Computed values

Q: What does transition-state theory on rev-vdW-DF2//r2SCAN+rVV10 (no better than guessing on published processes) give for the initial uptake of HfCl4 after the inhibitor 1-octanethiol (100 Pa; a full layer wherever it stays) on clean Cu(111) vs. amorphous SiO2 with 4.1 OH/nm² (precursor partial pressure 10 Pa) (remark: this method missed its lab check on sticking probabilities; first steps on ideal surfaces, not a film's selectivity; one patch of a glass that a learned potential made; the slab has a lower form; this approach missed its lab check on selectivity; uptake on Cu(111) is rough)?
A: The log10 of the uptake rate on Cu(111) over that on SiO2 (150 °C) is -44.3 and the log10 of the uptake rate on Cu(111) over that on SiO2 (250 °C) is -36.1.